{"formula": "TlBeMnS3", "sg": "Cmcm", "xc": "r²SCAN", "spacing between the uppermost valence band and the next one of like spin [eV]": 0.00}
{"formula": "Ba3MnTi2O9", "sg": "P-3m1", "xc": "r²SCAN+U", "spacing between the uppermost valence band and the next one of like spin [eV]": 0.00}
{"formula": "Co₃CrSe₄", "sg": "P4̄3m", "xc": "r²SCAN", "spacing between the uppermost valence band and the next one of like spin [eV]": 0.06}
{"formula": "Mn(NH₃)₂I₂", "sg": "C2/m", "xc": "r²SCAN+U+rVV10", "spacing between the uppermost valence band and the next one of like spin [eV]": 0.28}
{"formula": "Fr4FeSbCl12", "sg": "P4/mmm", "xc": "r²SCAN+U+rVV10", "spacing between the uppermost valence band and the next one of like spin [eV]": 0.01}
{"formula": "tephroite (manganese orthosilicate)", "xc": "r²SCAN+U", "spacing between the uppermost valence band and the next one of like spin [eV]": 0.03}
{"formula": "Tl₂Np₃SnS₈", "sg": "R3m", "xc": "r²SCAN+rVV10", "spacing between the uppermost valence band and the next one of like spin [eV]": 0.20}
{"formula": "Cs₂Gd₂TeS₃", "sg": "P3m1", "xc": "r²SCAN+rVV10", "spacing between the uppermost valence band and the next one of like spin [eV]": 0.01}
{"formula": "BiCrWO6", "sg": "P42nm", "xc": "r²SCAN+U", "spacing between the uppermost valence band and the next one of like spin [eV]": 0.00}
{"formula": "cesium ozonide", "sg": "P2₁/c", "xc": "r²SCAN", "spacing between the uppermost valence band and the next one of like spin [eV]": 0.00}
{"formula": "LiTlPuCl₅", "sg": "C2/c", "xc": "r²SCAN+rVV10", "spacing between the uppermost valence band and the next one of like spin [eV]": 0.00, "separation of the valence-band edges of the two spin channels [eV]": 1.77}
{"formula": "C₂₄H₁₆HgMn₂N₄S₆Sb₂", "sg": "P1̄", "xc": "r²SCAN+rVV10", "spacing between the uppermost valence band and the next one of like spin [eV]": 0.00}
{"formula": "RbMnCl3", "sg": "Pm-3m", "xc": "r²SCAN+U", "spacing between the uppermost valence band and the next one of like spin [eV]": 0.00}
{"formula": "LiSrLa₃MnO₈", "sg": "Amm2", "xc": "r²SCAN+U", "spacing between the uppermost valence band and the next one of like spin [eV]": 0.10}
{"formula": "LiMnOsO₆", "sg": "C2", "xc": "r²SCAN", "spacing between the uppermost valence band and the next one of like spin [eV]": 0.95}
{"formula": "bismuth iron molybdate", "sg": "C2/c", "xc": "r²SCAN+U", "spacing between the uppermost valence band and the next one of like spin [eV]": 0.00}
{"formula": "Gd₃IO₈", "sg": "Cmcm", "xc": "r²SCAN", "spacing between the uppermost valence band and the next one of like spin [eV]": 0.00}
{"formula": "C₁₃H₈Cu₂N₃O₄", "sg": "Cc", "xc": "r²SCAN+rVV10", "spacing between the uppermost valence band and the next one of like spin [eV]": 0.00}
{"formula": "SrCaRu₂O₈", "sg": "P3̄m1", "xc": "r²SCAN", "spacing between the uppermost valence band and the next one of like spin [eV]": 0.00}
{"formula": "KMnCrSe3", "sg": "P21/m", "xc": "r²SCAN", "spacing between the uppermost valence band and the next one of like spin [eV]": 0.17}
{"formula": "TiWO4", "sg": "P2/m", "xc": "r²SCAN+U", "spacing between the uppermost valence band and the next one of like spin [eV]": 0.26}
{"formula": "Ba₃TmRu₂O₉", "sg": "P6₃/mmc", "xc": "r²SCAN", "spacing between the uppermost valence band and the next one of like spin [eV]": 0.10}
{"formula": "Cs₄Rb₂ZnFeO₅", "sg": "Cm", "xc": "r²SCAN+U", "spacing between the uppermost valence band and the next one of like spin [eV]": 0.02}
{"formula": "NpIClF", "sg": "R3m", "xc": "r²SCAN+rVV10", "spacing between the uppermost valence band and the next one of like spin [eV]": 0.00, "separation of the valence-band edges of the two spin channels [eV]": 0.92}